First-principles data

When cubic ZnSe (F-43m) (sheared along [1-10] on (111), cell otherwise free to relax) is calculated with DFT-PBEsol (remark: not checked against measurements), the engineering shear strain γm corresponding to the stress maximum is 38.5 %. When a single H atom trapped in an O vacancy in low-density amorphous InGaZnO4 (5.24 g cm⁻³) (site-averaged (3 sites) with 2 In + 2 Zn in the surrounding shell) is calculated with hybrid DFT (HSE06) (remark: a learned potential made the glass; not checked against measurements), the lowest elementary-step barrier for H leaving a metal to become a hydroxyl, charge +1 is 1.18 eV. We ran DD-r2SCAN on nitrogen on the oxygen site paired with nitrogen on the oxygen site in rutile GeO2 (P42/mnm) (charge-state-specific ground-state geometry) (remark: not checked against measurements) and found that its V_rel (q = +2, EF = VBM) is 11.4 Å^3, its relaxation volume (charge state +2, electron reservoir at the CBM) is 28.1 Å^3, its strain derivative of the defect formation energy, dE_f/dε, for biaxial tension in the (001) plane, q = +2, EF at the VBM is -265 meV/%, its minimum ∂E_form/∂ε over orientations, uniaxial tension along [100] with lateral relaxation, charge state +2, Fermi level at Ev is -93 meV/% and its maximum strain derivative of the defect formation energy over orientations, uniaxial tension along [100], charge state +2, Fermi level at the VBM is -46 meV/%. We ran PBEsol on HSE06 geometries on hydrogen at an interstitial site paired with lanthanum on the zirconium site in ordered Hf0.5Zr0.5O2 (Pc) (polar orthorhombic phase, Hf and Zr in alternate (001) planes, charge -1, spin 1/2, about C1 symmetry, nucleus: Zr with 7 O at 2.08 to 2.21 Å, 3.29 Å from the atom with the most spin) (remark: hardly checked against measurements for such a metal; this charge is never the stable one; the orbital term is left out, and may be large; the isotropic part lacks core polarization) and found that its ⁹¹Zr dipolar hyperfine term T (A∥ = a_iso + 2T) is -5.17 MHz. When an In atom (bonded to 6 O; 2.87 Å from the defect) at interstitial H (charge -1; as a hydroxyl; nearest metals Zn at 2.4 Å, Zn at 2.7 Å, Zn at 2.7 Å, In at 2.8 Å and In at 2.9 Å) in a-In-Zn-O (cation ratio In:Zn = 2:1) is calculated with LAK on r2SCAN geometries (remark: such values missed their lab check, which had only other elements; a learned potential made the glass; it may ionize in a larger cell; metals trap two of the electrons, and in HSE06 such forms are almost never as stable as charge +1; includes a lasting rearrangement of the glass), the ¹¹⁵In NQCC (C_Q) is 99 MHz. When interstitial Ir in wurtzite GaN (P63mc) (charge +2, spin 1/2, about Cs symmetry, nucleus: Ir with 3 N at 1.74 to 2.18 Å and 4 Ga at 2.33 to 2.73 Å, part of the defect and with the most spin) is calculated with hybrid DFT (HSE06) (remark: transition-metal guests' couplings missed their lab check; this charge is never the stable one; much of the isotropic part may be the PAW potential's error; the PAW potential made test molecules' isotropic parts too large; the orbital term is left out, and may be large; the isotropic part lacks core polarization; in a test radical the isotropic part was over 25% off the all-electron value), the ¹⁹³Ir A-tensor principal component of least magnitude is 14.4 MHz, the intermediate-magnitude principal value of the ¹⁹³Ir hyperfine tensor is -15.7 MHz and the iridium-193 hyperfine tensor eigenvalue with the largest absolute value is -55.5 MHz. We ran harmonic transition-state theory on RPBE//rev-vdW-DF2 on the dissociation of adsorbed CH3CHCH2N(CH3)CH3 into adsorbed CH3CHCH2 and N(CH3)2 on the Al-terminated Ni2Al3(10-11) surface and found that its log10 of the forward rate coefficient in s⁻¹ at 200 °C is 4.0, its log10 of the forward rate coefficient in s⁻¹ at 300 °C is 5.9, its log10 of the forward rate coefficient in s⁻¹ at 400 °C is 7.3 and its log10 kb (s⁻¹ per site, unit coverages) at 300 °C is -5.8. When titanium on the silicon site in sinoite (Si2N2O) (spin state with total moment 2 μB for defect charge -2 and 1 μB for defect charge -3, metastable form of the defect at charge -2) is calculated with HISS (remark: one charge is never the lowest (negative U); such values missed their lab check), the vertical emission energy for radiative electron capture at charge state -2 is 1.61 eV, the optical ionization energy (vertical) for electron detrapping from charge -3 is 4.19 eV, the classical (Franck-Condon) emission energy for radiative hole capture at charge -3 is 3.24 eV and the vertical photoionisation energy for hole release from charge state -2 is 5.82 eV. We ran LAK with a full core hole on r2SCAN geometries on an O atom (neighbours In at 2.09 Å (which has 5 O), In at 2.11 Å (6 O), In at 2.18 Å (5 O)) in In-Ga-Zn oxide (amorphous, 1:1:2 metal atomic ratio) (no defects, quench no. 7, restructured to lower energy, spectral broadening 1 eV, energy calibration based on the experimental peak position of ZnO) (remark: not checked against measurements; a learned potential made the glass) and found that its X-ray absorption cross-section σ at O K-edge peak 1 of 4 is 1.11 Mb, its X-ray absorption cross-section σ at the 2nd of 4 O K-edge peaks is 0.75 Mb, its σ_peak (O K-edge XAS, peak 3 of 4) is 0.52 Mb and its oxygen K-edge X-ray absorption cross section at peak 4 of 4 is 0.53 Mb. We ran DFT (r2SCAN) on an O atom (bonded to 3 In; 2.98 Å from the defect) at interstitial H (charge -1; as a hydroxyl; nearest metals In at 2.5 Å, In at 2.5 Å, In at 2.5 Å, Ga at 2.9 Å and Ga at 3.1 Å) in a-In-Ga-O (cation ratio In:Ga = 1:2) (remark: such values missed their lab check; a learned potential made the glass; metals trap two of the electrons, and in HSE06 such forms are almost never as stable as charge +1; includes a lasting rearrangement of the glass) and found that its ¹⁷O quadrupolar coupling constant C_Q is 5.02 MHz and its electric field gradient asymmetry parameter is 0.13. We ran PBE0-D3(BJ)//ωB97X-D3(BJ) on the post-reaction adduct of the gas-phase exchange reaction IrF6 + Al(N(CH3)2)3 → Ir(N(CH3)2)F5 + Al(N(CH3)2)2F (2S + 1 = 4) (remark: not checked against measurements; spin-contaminated; strong spin-orbit coupling is left out) and found that its H_rel (298 K, separated reactants as zero) is -588.4 kJ/mol. We ran r2SCAN on HSE06 geometries on zinc on the gallium site paired with cadmium on the gallium site in zinc blende GaP (F-43m) (charge -1, spin 1/2, about Cs symmetry, nucleus: Zn with 4 P at 2.34 to 2.39 Å, part of the defect, 2.36 Å from the atom with the most spin) and found that its CQ(⁶⁷Zn) is 11.9 MHz and its ∫(ρ↑ − ρ↓) dV over the atom's Voronoi cell is 0.026 electrons. When an O atom (neighbours Ga at 1.88 Å (which has 4 O), Ga at 1.93 Å (4 O), In at 2.31 Å (6 O); 2.22 Å from the defect) at an O vacancy (charge +2; the missing O was bonded to 1 Ga and 2 Zn; nearest metals Ga at 2.2 Å, Zn at 2.4 Å, Zn at 2.6 Å, Ga at 3.2 Å and Ga at 3.5 Å) in amorphous In-Ga-Zn oxide (In:Ga:Zn = 1:4:1) (1 eV broadening, energy scale calibrated to ZnO's measured peak) is calculated with r2SCAN with half a core hole (remark: such values missed their lab check; a learned potential made the glass; includes a lasting rearrangement of the glass), the onset energy of the oxygen K-edge NEXAFS spectrum at the 0.25 Mb level is 531.64 eV, the centroid energy of the O K-edge absorption spectrum between 528 and 548 eV is 539.00 eV, the energy position of peak 1 of 3 in the O K-edge X-ray absorption near-edge structure is 533.0 eV, the O K-edge NEXAFS peak energy (2nd peak out of 3) is 536.5 eV and the O K-edge photoabsorption peak location (no. 3 of 3) is 541.2 eV. When an O atom (bonded to 2 In and 1 Ga at 1.99 to 2.09 Å) in In-Ga-Zn oxide (amorphous, 4:1:1 metal atomic ratio) (melt-quench model no. 5, without defects) is calculated with LAK on r2SCAN geometries (remark: such values missed their lab check; a learned potential made the glass), the ¹⁷O quadrupolar coupling constant C_Q is 5.75 MHz. When a surface Hf atom (bonded to 6 O, and to S of the adsorbate; 1.1 Å below the adsorbate-free surface's top heavy atom) beside intact adsorbed EtSH on hydroxylated monoclinic HfO2(001) surface (7.6 bridging OH/nm²) (θ = 0.95 nm⁻²) is calculated with r2SCAN ΔSCF on r2SCAN+rVV10 geometries (remark: its lab check passed, but had no case like this; its calibration, in a metal, may not carry over; less sure for a transition metal in a compound), the Hf 4f7/2 core-level binding energy (CLBE, from the surface's pre-adsorption vacuum level, aligned to one measured peak) is 21.34 eV. When the aqueous cleavage of the Ga-O bond of Ga(OH)2(H2O)-OZn(OH)(H2O)2 (a cluster model of an oxide of In, Ga, Zn or Sn, such as IGZO or ITO) by HF with H3O⁺ (3 additional explicit water molecules, 1 M preassociated etchant, incoming ligand binds to the metal first) is calculated with ωB97M-V/SMD//B3LYP-D4 (remark: this method missed its lab check; the metal has fewer neighbors than in many solids, so may react far more easily than its film; the metal may hold too few waters; ωB97M-V's barriers on metals are below measured ones; forms with a further bridge, which can be much lower, were left out), the ΔG‡(25 °C, largest rise from reactants or any earlier minimum) is 53.6 kJ/mol and the log10(k_Eyring/s⁻¹) per bond at 25 °C with 1 mol/L pre-associated etchant is 3.4. When a Zn atom (neighbours O at 1.90, 1.95 and 2.09 Å; H at 1.64 Å; nearest metal Zn at 2.92 Å; 1.64 Å from the defect) at an O vacancy holding one H (charge +1; as H on metal; the missing O was bonded to 5 Zn; nearest metals Zn at 1.9 Å, Zn at 2.3 Å, Zn at 2.3 Å, Zn at 2.4 Å and Zn at 2.7 Å) in a-Ga-Zn-O (cation ratio Ga:Zn = 1:5) is calculated with LAK ΔSCF on r2SCAN geometries (remark: not checked against measurements; a learned potential made the glass; without the cell's charged background, about 0.2 eV higher per unit of positive charge), the core-electron binding energy shift ΔCEBE of Zn 2p from the Zn mean in the defect-free film is 0.12 eV. We ran optB88-vdW//rev-vdW-DF2 on the reaction HCOOH* → HCO* + OH* on Ir(111) precovered with 2.5 Me-amd per nm² (1.61 nm² cell, Me-amd: N,N'-dimethylacetamidinate) (remark: not checked against measurements) and found that its energy of reaction with all species adsorbed separately is 0.22 eV. When Au on In's site in zinc-blende InSb (F-43m) is calculated with r2SCAN+rVV10, the Bader charge of the Au atom in charge state -1 is -0.57 e and the Bader charge of the Au atom in charge state -2 is -0.59 e. We ran ωB97M-V//ωB97X-D3(BJ) on the gas-phase dissociation SbCl3(py)⁺ → SbCl2(py)⁺ + Cl (py: pyridine) (remark: not checked against measurements) and found that its fragmentation energy at 0 K is 0.77 eV. When an O vacancy with added N near the interface of orthorhombic HfO2(100) on amorphous SiO2 (0.7 Å into the orthorhombic HfO2 from interface 1) is calculated with DFT (r2SCAN) (remark: one site in one model; a metastable level in HSE06; the defect moves or rebonds away from this site; a nearby site is lower; a lower state of another sort isn't counted; includes a wider rearrangement of the stack; its depth differs with its charge; the same calculation in HSE06 missed its lab check), the defect charge transition energy (+5/+4) above the valence band edge of orthorhombic HfO2 is 1.43 eV. When interstitial O near the interface of orthorhombic Hf0.5Zr0.5O2(100) on amorphous SiO2 (0.2 Å into the orthorhombic Hf0.5Zr0.5O2 from interface 1, bonded to 1 Hf + 2 Zr at charge +1, bonded to 1 Hf + 2 Zr at charge -2) is calculated with hybrid DFT (HSE06) (remark: one site in one model; the defect moves or rebonds away from this site; this method missed its lab check), the trap energy ET − EV for the 0/-2 transition, with respect to the a-SiO2 valence band is 2.59 eV and the thermodynamic transition level (0/-2), energy below the conduction band minimum of amorphous SiO2 is 4.89 eV. When a Ga atom (bonded to 3 N at 1.93 to 1.94 Å; 1.9 Å from the defect's centre; 3.4 Å into the GaN from the interface at the Ga face (0001) of GaN) at an N vacancy (charge +1; 3.9 Å into the GaN from the interface at the Ga face (0001) of GaN) in a stack of SiO2/GaN structure with polar interfaces is calculated with hybrid DFT (HSE06) (remark: one small model of the interface), the ground-state intrinsic atomic orbital charge q_IAO of Ga is 0.66 e. We ran r2SCAN+rVV10 on the band of the symmetric Ru-C stretch of CH bonded to two C and Ru (mixed with the skeletal bend at Ru bonded to seven C and O; one mode per cell) at the reacting site after the step O-H* + RuCpEt(CO)2 → O-Ru(C5H5)(CO)2* + C2H6 on low-cristobalite SiO2(101) (single-silanol coverage: 4.9 nm⁻²) (1.6 nm² surface cell) (remark: the product may have lower forms; less sure, as it couples to atoms that were held) and found that its contribution of the assigned motion to the band is 62 %.